DFT results

GaAs (gallium monoarsenide), vanadium-on-Ga substitution, charge-neutral, N↑ − N↓ = 2
functional: r2SCAN
d(V–As) for the 4 closest As atoms: 2.46 Å
V–As stretching force constant for the 4 nearest As neighbors: 7.0 eV/Å²